Calculated properties

When Ag2Se2Sr [#139] is calculated with MS0, the mean electron effective mass is 0.13 electron masses.
When Sc6ZnHg2Al3 [Cmmm] is calculated with SOGGA, the volume is 19.4 Å³ per atom.